Calculated properties

* Pt$_4$GaSn [#123]: HSE06 density of electronic states g(E) within roughly 0.4 eV on either side of the Fermi level 0.276 states/eV per atom
* YHf$_{11}$In$_{16}$ [#65]: r²SCAN density of electronic states g(E) within roughly 0.4 eV on either side of the Fermi level 0.599 states/eV per atom
* NiCo3Al4 [Cmmm]: r²SCAN density of electronic states g(E) within roughly 0.4 eV on either side of the Fermi level 0.535 states/eV per atom
* BaAu$_2$Sn [#166], substitutional copper impurity at the gold site (CuAu), 1 in 16: HSE12s density of electronic states g(E) within roughly 0.4 eV on either side of the Fermi level 0.330 states/eV per atom
* ScHf$_2$Zr$_4$Ti [#123]: r2SCAN+SOC density of electronic states g(E) within roughly 0.4 eV on either side of the Fermi level 1.400 states/eV per atom
* Fe3Ge [Pm-3m], Si substituting for Fe, 1 in 24: rMS-RPBEl density of electronic states g(E) within roughly 0.4 eV on either side of the Fermi level 0.666 states/eV per atom, spin polarization ratio near the Fermi energy -25.34 %, total magnetization of the cell 48.09 μ_B, largest single-site spin moment (m$_{max}$) 2.580 μ_B
* Y$_3$Zn [#123], substitutional cadmium impurity at the zinc site (CdZn), 1 in 8: LDA density of electronic states g(E) within roughly 0.4 eV on either side of the Fermi level 1.323 states/eV per atom
* Pt$_2$Co$_2$SiGe [#99]: PBEsol density of electronic states g(E) within roughly 0.4 eV on either side of the Fermi level 0.935 states/eV per atom, spin polarization ratio near the Fermi energy -4.93 %, G$_{VRH}$ 51.34 GPa, Young's modulus (Voigt–Reuss–Hill average) 143.3 GPa, elastic stiffness coefficient c$_{11}$ 289.9 GPa, elastic stiffness coefficient c$_{12}$ 180.3 GPa
* Ag$_3$Au$_3$O$_4$ [#166]: r²SCAN density of electronic states g(E) within roughly 0.4 eV on either side of the Fermi level 0.490 states/eV per atom, mixing energy relative to Ag$_3$O$_2$ and Au$_3$O$_2$ in the R$\bar{3}$m structure -7.028 meV atom⁻¹
* SrIr$_2$B$_2$ [#70]: GAM density of electronic states g(E) within roughly 0.4 eV on either side of the Fermi level 0.193 states/eV per atom
* Hf3Ti2VN6 [P3m1]: r2SCAN+rVV10 density of electronic states g(E) within roughly 0.4 eV on either side of the Fermi level 0.448 states/eV per atom
* Ru$_3$Rh$_2$Co$_5$ [#156]: SOGGA11 (remark: doubtful) density of electronic states g(E) within roughly 0.4 eV on either side of the Fermi level 1.253 states/eV per atom, spin polarization ratio near the Fermi energy -7.30 %, largest single-site spin moment (m$_{max}$) 1.683 μ_B
* Sr$_2$CaLaIr [#123]: r²SCAN density of electronic states g(E) within roughly 0.4 eV on either side of the Fermi level 0.737 states/eV per atom
* Mg2PtGaO6 [R3], Si substituting for Ga, 1 in 4: rev-vdW-DF2 density of electronic states g(E) within roughly 0.4 eV on either side of the Fermi level 0.385 states/eV per atom
* Fe$_2$Co$_3$Pt$_2$ [#12]: r²SCAN (remark: doubtful: it relaxed to a cell whose proportions differ from the given one's by over 8%) density of electronic states g(E) within roughly 0.4 eV on either side of the Fermi level 0.661 states/eV per atom, spin polarization ratio near the Fermi energy -59.42 %, G$_{VRH}$ 63.78 GPa, Young's modulus (Voigt–Reuss–Hill average) 173.2 GPa, largest single-site spin moment (m$_{max}$) 3.132 μ_B, Poisson's ratio from the Hill-averaged bulk and shear moduli 0.358
* Pd$_2$Ni$_{12}$Ge$_7$ [#174], neutral palladium vacancy (VPd) (site 1 of 2), 42-atom cell: optB88-vdW density of electronic states g(E) within roughly 0.4 eV on either side of the Fermi level 0.444 states/eV per atom